First-principles data

Mo3ScN (space group #221), at 1.5 gigapascals by DFT (PBE) -> density of states within about 0.2 eV of the Fermi level 0.988 states/eV per atom